Simulation summary

r²SCAN+rVV10 predicts that Hg<sub>2</sub>Tl<sub>6</sub>SeS<sub>2</sub> (C2/m) has a DOS at E<sub>F</sub> with SOC of 0.007 per eV per atom.
r²SCAN+rVV10 gives Ba<sub>2</sub>Pd<sub>3</sub>AuSb<sub>4</sub> (P-4m2) a DOS at E<sub>F</sub> with SOC of 0.47 per eV per atom.
r2SCAN meta-GGA gives Pd6TeSe (Amm2) a DOS at E<sub>F</sub> with SOC of 0.46 per eV per atom.
r2SCAN meta-GGA gives BaTaRuAs<sub>2</sub> (I-4m2) a DOS at E<sub>F</sub> with SOC of 0.49 per eV per atom.